First-principles data

Within LC-ωPBE-D3(BJ)/SMD//B3LYP-D4, the aqueous cleavage of the Si-C bond of SiF-CH2 at a corner of the cage Si4(CH2)6, whose other corners bear H (a cluster model of SiC) by water (3 further explicit waters, in pure water, associative path) (remark: this method missed its lab check) is found to have a Gibbs free energy of association of the separated reactants into the reactant complex at 25 °C of 21.6 kJ mol⁻¹, a ΔG_TS1 relative to the sum of the isolated reactants (Si–O bond making, T = 25 °C) of 129.2 kJ mol⁻¹, a free-energy difference at 25 °C (first intermediate, an adduct, minus separated reactants) of 119.4 kJ mol⁻¹, a relative Gibbs energy of the adduct INT2 (25 °C, separated reactants as zero) of 154.0 kJ mol⁻¹, a Gibbs energy of the third transition state relative to the separated reactants (Si-C breaks and H transfer, 25 °C) of 197.0 kJ/mol and a Gibbs free energy of the product complex relative to the separated reactants at 25 °C of -50.4 kJ mol⁻¹.
Within PBE0-D3(BJ)/SMD//B3LYP-D4, Zr-O bond breaking by NH3(aq) in ZrO2 modeled as a Zr(OH)3-OZr(OH)3 cluster (3 further explicit waters, etchant at 1 mol/L, a path on which the metal first binds the new group) (remark: this method missed its lab check; includes the metal's uptake of water; the metal may hold too few waters; forms with a further bridge, which can be much lower, were left out) is found to have a Gibbs free energy of association of the separated reactants into the reactant complex at 25 °C of -37.9 kJ mol⁻¹, a ΔG_TS1 relative to the sum of the isolated reactants (Zr–N bond making, T = 25 °C) of -19.7 kJ mol⁻¹, a G(intermediate) − G(separated reactants) at 25 °C (bond intact, new non-aqua ligand on the metal) of -65.2 kJ mol⁻¹, a Gibbs free energy of TS2 (Zr–O bond cleavage) relative to the separated reactants at 25 °C of -7.7 kJ mol⁻¹ and a Gibbs free energy of the product complex relative to the separated reactants at 25 °C of -25.9 kJ mol⁻¹.
Si(OH)3-OH(aq) hydrolysis via Si–O scission (3 further explicit waters, in pure water, associative path) was studied in ωB97M-V/SMD//B3LYP-D4 (remark: this method missed its lab check), where its Gibbs free energy of association of the separated reactants into the reactant complex at 25 °C equals 11.6 kJ mol⁻¹, its free-energy difference at 25 °C (first intermediate, an adduct, minus separated reactants) equals 56.6 kJ mol⁻¹, its relative Gibbs energy of the adduct INT2 (25 °C, separated reactants as zero) equals 93.1 kJ mol⁻¹, its Gibbs free energy change for forming the third intermediate (adduct) from the isolated reactants at 25 °C equals 57.9 kJ mol⁻¹, its Gibbs free energy change at 25 °C on going from the separated reactants to transition state 4 (breaking of the Si-O bond) equals 58.8 kJ mol⁻¹ and its Gibbs free energy of the product complex relative to the separated reactants at 25 °C equals 9.7 kJ mol⁻¹.
the aqueous cleavage of the Si-N bond of SiF3-N(SiH3)2 (a cluster model of silicon nitride) by water (helped by NH4⁺) (3 further explicit waters, etchant at 1 mol/L, associative path) was studied in ωB97M-V/SMD//B3LYP-D4 (remark: this method missed its lab check), where its Gibbs free energy of association of the separated reactants into the reactant complex at 25 °C equals 30.5 kJ mol⁻¹, its ΔG_TS1 relative to the sum of the isolated reactants (Si–O bond making, T = 25 °C) equals 39.3 kJ mol⁻¹, its free-energy difference at 25 °C (first intermediate, an adduct, minus separated reactants) equals 16.5 kJ mol⁻¹, its relative Gibbs energy of the adduct INT2 (25 °C, separated reactants as zero) equals 13.1 kJ mol⁻¹, its free energy of the third activated complex (H transfer) relative to the sum of the individual reactant free energies at 25 °C equals 39.9 kJ mol⁻¹ and its Gibbs free energy change for forming the third intermediate (adduct) from the isolated reactants at 25 °C equals 14.7 kJ mol⁻¹.
Within PBE0-D3(BJ)/SMD//B3LYP-D4, the aqueous cleavage of the Si-H bond of SiH3-H by OH⁻ (3 further explicit waters, etchant at 1 mol/L, associative path) (remark: this method missed its lab check) is found to have a Gibbs free energy of association of the separated reactants into the reactant complex at 25 °C of 27.3 kJ mol⁻¹, a ΔG_TS1 relative to the sum of the isolated reactants (Si–O bond making, T = 25 °C) of 52.8 kJ mol⁻¹, a free-energy difference at 25 °C (first intermediate, an adduct, minus separated reactants) of 38.0 kJ mol⁻¹, a Gibbs free energy of TS2 (Si–H bond cleavage) relative to the separated reactants at 25 °C of 63.9 kJ mol⁻¹, a G(INT2) − G(separated reactants) at 25 °C (bond broken, new group on the center) of 42.2 kJ mol⁻¹ and a free energy of the third activated complex (H transfer) relative to the sum of the individual reactant free energies at 25 °C of 44.0 kJ mol⁻¹.
Within r2SCAN-D4/SMD//B3LYP-D4, the aqueous Si(GeH3)(OH)2-GeH3 + OH⁻ reaction (Si–Ge cleavage, SiGe cluster model) (3 further explicit waters, etchant at 1 mol/L, associative path) (remark: this method missed its lab check) is found to have a Gibbs free energy of association of the separated reactants into the reactant complex at 25 °C of -20.5 kJ mol⁻¹, a ΔG_TS1 relative to the sum of the isolated reactants (Si–O bond making, T = 25 °C) of 31.5 kJ mol⁻¹, a free-energy difference at 25 °C (first intermediate, an adduct, minus separated reactants) of -0.3 kJ mol⁻¹, a G(INT2) − G(separated reactants) at 25 °C (bond broken, new group on the center) of -46.5 kJ mol⁻¹, a free energy of the third activated complex (H transfer) relative to the sum of the individual reactant free energies at 25 °C of -39.8 kJ mol⁻¹ and a Gibbs free energy of the product complex relative to the separated reactants at 25 °C of -108.6 kJ mol⁻¹.
Within PBE0-D3(BJ)/SMD//B3LYP-D4, aqueous-phase acidic hydrolysis of the silicon–nitrogen bond by H3O⁺ in silicon nitride modeled as the Si(NH2)2F-N(SiH3)2 cluster (3 further explicit waters, etchant at 1 mol/L, associative path) (remark: this method missed its lab check) is found to have a Gibbs free energy of association of the separated reactants into the reactant complex at 25 °C of 2.3 kJ mol⁻¹, a ΔG_TS1 relative to the sum of the isolated reactants (Si–O bond making, T = 25 °C) of 21.0 kJ mol⁻¹, a free-energy difference at 25 °C (first intermediate, an adduct, minus separated reactants) of -5.9 kJ mol⁻¹, a TS2 free energy referenced to the free reactants (H-transfer step, T = 25 °C) of 0.7 kJ mol⁻¹, a relative Gibbs energy of the adduct INT2 (25 °C, separated reactants as zero) of -4.7 kJ mol⁻¹ and a Gibbs free energy change for forming the third intermediate (adduct) from the isolated reactants at 25 °C of -59.5 kJ mol⁻¹.
Within PBE0-D3(BJ)/SMD//B3LYP-D4, the aqueous cleavage of the Al-N bond of [Al(OH)3-NH2]⁻ (a cluster model of AlN in an alkali) by HF with H3O⁺ (3 further explicit waters, etchant at 1 mol/L, its parts already together, a path on which the metal first binds the new group) (remark: this method missed its lab check; includes the metal's uptake of water; the metal may hold too few waters) is found to have a Gibbs free energy of association of the separated reactants into the reactant complex at 25 °C of -128.6 kJ mol⁻¹, a Gibbs free energy of the first transition state (Al-F bond formation and 3 H transfers) relative to the separated reactants at 25 °C of -108.9 kJ mol⁻¹, a G(intermediate) − G(separated reactants) at 25 °C (bond intact, new non-aqua ligand on the metal) of -168.0 kJ mol⁻¹, a Gibbs free energy of TS2 (Al–N bond cleavage) relative to the separated reactants at 25 °C of -143.1 kJ mol⁻¹ and a Gibbs free energy of the product complex relative to the separated reactants at 25 °C of -185.5 kJ mol⁻¹.
Ti-O bond breaking by H3PO4(aq) in TiO2 modeled as a TiF3-OTi(OH)3 cluster (3 further explicit waters, etchant at 1 mol/L, a path on which the metal first binds the new group) was studied in ωB97M-V/C-PCM//B3LYP-D4 (remark: this method missed its lab check; includes the metal's uptake of water; the metal may hold too few waters; forms with a further bridge, which can be much lower, were left out), where its Gibbs free energy of association of the separated reactants into the reactant complex at 25 °C equals -11.8 kJ mol⁻¹, its relative Gibbs energy of TS1 (Ti-O bond forming and H transfer, 25 °C, separated reactants taken as zero) equals 2.5 kJ mol⁻¹, its relative Gibbs energy of intermediate 1 (bond intact, new group other than H2O on the metal center, 25 °C, separated reactants = 0) equals -36.5 kJ mol⁻¹, its TS2 free energy referenced to the free reactants (H-transfer step, T = 25 °C) equals -25.2 kJ mol⁻¹, its ΔG(separated reactants → Int2) at 25 °C, with the bond still intact and a new ligand other than water on the metal equals -28.8 kJ mol⁻¹ and its ΔG(TS3, Ti–O cleavage) vs. separated reactants at 25 °C equals 7.7 kJ mol⁻¹.
the aqueous cleavage of the Zn-O bond of Zn(OH)(H2O)2-OSn(OH)3 (a cluster model of an oxide of In, Ga, Zn or Sn, such as IGZO or ITO) by HF2⁻ (3 further explicit waters, etchant at 1 mol/L, a path on which the metal first binds the new group) was studied in PBE0-D3(BJ)/SMD//B3LYP-D4 (remark: this method missed its lab check; includes the metal's uptake of water; the metal may hold too few waters; forms with a further bridge, which can be much lower, were left out), where its Gibbs free energy of association of the separated reactants into the reactant complex at 25 °C equals -83.3 kJ mol⁻¹, its ΔG_TS1 relative to the sum of the isolated reactants (Zn–F bond making, T = 25 °C) equals -72.9 kJ mol⁻¹, its relative Gibbs energy of intermediate 1 (bond intact, new group other than H2O on the metal center, 25 °C, separated reactants = 0) equals -108.5 kJ mol⁻¹, its ΔG‡(TS2) with respect to the separated reactants for Zn–F bond formation at 25 °C equals -87.4 kJ mol⁻¹, its ΔG(separated reactants → Int2) at 25 °C, with the bond still intact and a new ligand other than water on the metal equals -103.4 kJ mol⁻¹ and its ΔG(TS3, Zn–O cleavage) vs. separated reactants at 25 °C equals -69.6 kJ mol⁻¹.
Within PBE0-D3(BJ)/SMD//B3LYP-D4, the splitting of the silicon model compound Si(OH)3-SiH3 at the Si-Si bond by H3PO4 in water (3 further explicit waters, etchant at 1 mol/L, associative path) (remark: this method missed its lab check) is found to have a Gibbs free energy of association of the separated reactants into the reactant complex at 25 °C of 12.0 kJ mol⁻¹, a free energy of the adduct intermediate relative to the isolated reactants at 25 °C of 52.4 kJ mol⁻¹, a G_rel of TS2 (Si–Si scission + 3 H transfers, 25 °C, zero at isolated reactants) of 94.5 kJ mol⁻¹ and a Gibbs free energy of the product complex relative to the separated reactants at 25 °C of -83.0 kJ mol⁻¹.
the aqueous cleavage of the Si-P bond of SiH2(OH)-PH2 (a cluster model of phosphorus-doped silicon) by OH⁻ (3 further explicit waters, etchant at 1 mol/L, associative path) was studied in r2SCAN-D4/SMD//B3LYP-D4 (remark: this method missed its lab check), where its Gibbs free energy of association of the separated reactants into the reactant complex at 25 °C equals -18.1 kJ mol⁻¹, its ΔG_TS1 relative to the sum of the isolated reactants (Si–O bond making, T = 25 °C) equals 37.2 kJ mol⁻¹, its free-energy difference at 25 °C (first intermediate, an adduct, minus separated reactants) equals 0.9 kJ mol⁻¹, its Gibbs free energy of TS2 (Si–P bond cleavage) relative to the separated reactants at 25 °C equals 7.8 kJ mol⁻¹, its G(INT2) − G(separated reactants) at 25 °C (bond broken, new group on the center) equals -28.0 kJ mol⁻¹ and its free energy of the third activated complex (H transfer) relative to the sum of the individual reactant free energies at 25 °C equals -29.8 kJ mol⁻¹.
Within ωB97M-V/SMD//B3LYP-D4, the aqueous cleavage of the Zn-O bond of Zn(OH)(H2O)2-OGa(OH)2(H2O) (a cluster model of an oxide of In, Ga, Zn or Sn, such as IGZO or ITO) by HF with H3O⁺ (3 further explicit waters, etchant at 1 mol/L, its parts already together, a path on which the metal first binds the new group) (remark: this method missed its lab check; includes the metal's uptake of water; the metal may hold too few waters; forms with a further bridge, which can be much lower, were left out) is found to have a Gibbs free energy of association of the separated reactants into the reactant complex at 25 °C of -74.2 kJ mol⁻¹, a ΔG_TS1 relative to the sum of the isolated reactants (Zn–F bond making, T = 25 °C) of -47.7 kJ mol⁻¹, a G(intermediate) − G(separated reactants) at 25 °C (bond intact, new non-aqua ligand on the metal) of -75.2 kJ mol⁻¹, a Gibbs free energy of TS2 (Zn–O bond cleavage) relative to the separated reactants at 25 °C of -60.1 kJ mol⁻¹ and a Gibbs free energy of the product complex relative to the separated reactants at 25 °C of -69.6 kJ mol⁻¹.
Within ωB97M-V/SMD//B3LYP-D4, Ge-O bond breaking by H3PO4(aq) in GeO2 modeled as a GeF3-OGe(OH)3 cluster (3 further explicit waters, etchant at 1 mol/L, associative path) (remark: this method missed its lab check) is found to have a Gibbs free energy of association of the separated reactants into the reactant complex at 25 °C of 14.8 kJ mol⁻¹, a free-energy difference at 25 °C (first intermediate, an adduct, minus separated reactants) of -31.7 kJ mol⁻¹, a ΔG‡(TS2) with respect to the separated reactants for Ge–O bond formation at 25 °C of -12.8 kJ mol⁻¹, a relative Gibbs energy of the adduct INT2 (25 °C, separated reactants as zero) of -59.0 kJ mol⁻¹, a Gibbs free energy of TS3 (2 H transfers) relative to the separated reactants at 25 °C of -14.9 kJ mol⁻¹ and a Gibbs free energy change for forming the third intermediate (adduct) from the isolated reactants at 25 °C of -42.9 kJ mol⁻¹.
Within PBE0-D3(BJ)/SMD//B3LYP-D4, Ge-O bond breaking by H3PO4(aq) in GeO2 modeled as a GeCl3-OGeH3 cluster (3 further explicit waters, etchant at 1 mol/L, associative path) (remark: this method missed its lab check) is found to have a Gibbs free energy of association of the separated reactants into the reactant complex at 25 °C of 30.0 kJ mol⁻¹, a ΔG_TS1 relative to the sum of the isolated reactants (Ge–O bond making, T = 25 °C) of 41.8 kJ mol⁻¹, a free-energy difference at 25 °C (first intermediate, an adduct, minus separated reactants) of 25.0 kJ mol⁻¹, a ΔG‡ of TS2 (2 H transfers) measured from the separated reactants at 25 °C of 41.3 kJ mol⁻¹, a relative Gibbs energy of the adduct INT2 (25 °C, separated reactants as zero) of 43.9 kJ mol⁻¹ and a ΔG(TS3, Ge–O cleavage) vs. separated reactants at 25 °C of 57.4 kJ mol⁻¹.
Within PBE0-D3(BJ)/SMD//B3LYP-D4, the aqueous cleavage of the Si-Br bond of Si(SiH3)3-Br (a cluster model of silicon after a halogen's etch) by HO2⁻ (keeping its O-O bond) (3 further explicit waters, etchant at 1 mol/L, associative path) (remark: this method missed its lab check) is found to have a Gibbs free energy of association of the separated reactants into the reactant complex at 25 °C of 36.1 kJ mol⁻¹, a free energy of the adduct intermediate relative to the isolated reactants at 25 °C of 6.3 kJ mol⁻¹, a free-energy change from the separated reactants to the second transition state (Si–Br bond scission accompanied by hydrogen transfer) at 25 °C of 9.1 kJ mol⁻¹ and a Gibbs free energy of the product complex relative to the separated reactants at 25 °C of -61.4 kJ mol⁻¹.
Si–Ge bond oxidation by peracetic acid in water (SiH(SiH3)2–GeH3 cluster model of SiGe) (3 further explicit waters, etchant at 1 mol/L, one-step oxidation) was studied in ωB97M-V/C-PCM//B3LYP-D4 (remark: this method missed its lab check), where its Gibbs free energy of association of the separated reactants into the reactant complex at 25 °C equals 34.3 kJ mol⁻¹, its Gibbs energy of the transition state relative to the separated reactants (Si-O forms, Ge-O forms, Si-Ge breaks, O-O breaks and 2 H transfers, 25 °C) equals 137.3 kJ/mol and its Gibbs free energy of the product complex relative to the separated reactants at 25 °C equals -375.8 kJ mol⁻¹.
Sn-O scission by HCl(aq) in Sn(CH3)(OH)2-OSn(OH)2CH3 (Sn-oxo resist cluster model) (3 further explicit waters, etchant at 1 mol/L, its parts already together, a path on which the metal first binds the new group) was studied in LC-ωPBE-D3(BJ)/SMD//B3LYP-D4 (remark: this method missed its lab check; includes the metal's uptake of water; the metal may hold too few waters; forms with a further bridge, which can be much lower, were left out), where its Gibbs free energy of association of the separated reactants into the reactant complex at 25 °C equals -31.2 kJ mol⁻¹, its relative Gibbs energy of TS1 (Sn-Cl bond forming and H transfer, 25 °C, separated reactants taken as zero) equals -3.3 kJ mol⁻¹, its G(intermediate) − G(separated reactants) at 25 °C (bond intact, new non-aqua ligand on the metal) equals -64.5 kJ mol⁻¹ and its Gibbs free energy of the product complex relative to the separated reactants at 25 °C equals -49.6 kJ mol⁻¹.
Within r2SCAN-D4/SMD//B3LYP-D4, the aqueous cleavage of the Si-O bond of Si(OSi(OH)3)F2-OSi(OH)3 (a cluster model of SiO2) by H3PO4 (3 further explicit waters, etchant at 1 mol/L, associative path) (remark: this method missed its lab check) is found to have a Gibbs free energy of association of the separated reactants into the reactant complex at 25 °C of 0.4 kJ mol⁻¹, a free energy of the adduct intermediate relative to the isolated reactants at 25 °C of 11.9 kJ mol⁻¹, a ΔG(TS2, Si–O cleavage + 2 H transfers) vs. separated reactants at 25 °C of 35.4 kJ mol⁻¹ and a Gibbs free energy of the product complex relative to the separated reactants at 25 °C of 19.8 kJ mol⁻¹.
Within LC-ωPBE-D3(BJ)/SMD//B3LYP-D4, aqueous Ge-Si scission with F⁻ as the etching species (Ge(OH)2F-SiH3 cluster for SiGe) (3 further explicit waters, etchant at 1 mol/L, associative path) (remark: this method missed its lab check) is found to have a Gibbs free energy of association of the separated reactants into the reactant complex at 25 °C of 27.6 kJ mol⁻¹, a free-energy difference at 25 °C (first intermediate, an adduct, minus separated reactants) of 13.4 kJ mol⁻¹, a Gibbs free energy of TS2 (Ge–Si bond cleavage) relative to the separated reactants at 25 °C of 173.5 kJ mol⁻¹, a G(INT2) − G(separated reactants) at 25 °C (bond broken, new group on the center) of 166.3 kJ mol⁻¹ and a Gibbs free energy of the product complex relative to the separated reactants at 25 °C of -15.3 kJ mol⁻¹.
Within ωB97M-V/C-PCM//B3LYP-D4, Si–N bond rupture upon HF attack on the silicon nitride model compound Si(NH2)2(OH)-NH2 in aqueous media (3 further explicit waters, etchant at 1 mol/L, associative path) (remark: this method missed its lab check) is found to have a Gibbs free energy of association of the separated reactants into the reactant complex at 25 °C of -7.1 kJ mol⁻¹, a ΔG_TS1 relative to the sum of the isolated reactants (Si–F bond making, T = 25 °C) of 21.7 kJ mol⁻¹, a free-energy difference at 25 °C (first intermediate, an adduct, minus separated reactants) of -43.2 kJ mol⁻¹, a relative Gibbs energy of the adduct INT2 (25 °C, separated reactants as zero) of -42.7 kJ mol⁻¹, a Gibbs free energy of TS2 (Si–N bond cleavage) relative to the separated reactants at 25 °C of -30.2 kJ mol⁻¹ and a Gibbs free energy of the product complex relative to the separated reactants at 25 °C of -91.2 kJ mol⁻¹.
the aqueous cleavage of the Ge-O bond of Ge(OH)3-OSiH3 (a cluster model of SiGe's oxide) by HF2⁻ with NH4⁺ (3 further explicit waters, etchant at 1 mol/L, its parts already together, associative path) was studied in LC-ωPBE-D3(BJ)/SMD//B3LYP-D4 (remark: this method missed its lab check), where its Gibbs free energy of association of the separated reactants into the reactant complex at 25 °C equals 19.6 kJ mol⁻¹, its ΔG_TS1 relative to the sum of the isolated reactants (Ge–F bond making, T = 25 °C) equals 32.8 kJ mol⁻¹, its free-energy difference at 25 °C (first intermediate, an adduct, minus separated reactants) equals 14.7 kJ mol⁻¹, its relative Gibbs energy of the adduct INT2 (25 °C, separated reactants as zero) equals 22.6 kJ mol⁻¹ and its Gibbs free energy of the product complex relative to the separated reactants at 25 °C equals 2.2 kJ mol⁻¹.
Within ωB97M-V/C-PCM//B3LYP-D4, acid hydrolysis of the Ga–O bond in the Ga2O3 cluster model GaF2(H2O)-OGa(OH)2(H2O) by aqueous H3O⁺ (3 further explicit waters, etchant at 1 mol/L, hydrolysis) (remark: this method missed its lab check; includes the metal's uptake of water; the metal may hold too few waters; forms with a further bridge, which can be much lower, were left out) is found to have a Gibbs free energy of association of the separated reactants into the reactant complex at 25 °C of -28.6 kJ mol⁻¹, a free energy barrier to Ga–O bond breaking measured from the isolated reactants at 25 °C of 17.4 kJ mol⁻¹ and a Gibbs free energy of the product complex relative to the separated reactants at 25 °C of 9.3 kJ mol⁻¹.
the aqueous cleavage of the Si-O bond of Si(OSiH3)(OH)2-OSiH3 (a cluster model of SiO2) by water (helped by NH4⁺) (3 further explicit waters, etchant at 1 mol/L, associative path) was studied in PBE0-D3(BJ)/SMD//B3LYP-D4 (remark: this method missed its lab check), where its Gibbs free energy of association of the separated reactants into the reactant complex at 25 °C equals 13.4 kJ mol⁻¹, its free-energy difference at 25 °C (first intermediate, an adduct, minus separated reactants) equals 66.0 kJ mol⁻¹, its TS2 free energy referenced to the free reactants (H-transfer step, T = 25 °C) equals 89.4 kJ mol⁻¹, its relative Gibbs energy of the adduct INT2 (25 °C, separated reactants as zero) equals 87.6 kJ mol⁻¹, its Gibbs free energy change for forming the third intermediate (adduct) from the isolated reactants at 25 °C equals 76.5 kJ mol⁻¹ and its Gibbs free energy change at 25 °C on going from the separated reactants to transition state 4 (breaking of the Si-O bond) equals 80.7 kJ mol⁻¹.